Computed values

## β-Si3N4 (P63/m), O on N's site, 2c (on the threefold axis) N site, charge +1, no free-carrier scattering, 1e20 defects/cm³, averaged over directions
HSE06 (partly with r2SCAN force constants) + T-matrix and Boltzmann transport results
remark: the same calculation in r2SCAN missed its lab check on dopants that give free carriers; the defect's scattering is probably a little low; this method makes the pure crystal's conductivity far too high
added lattice thermal resistivity Δ(1/κ$_{L}$) at room temperature: 0.47 m K/kW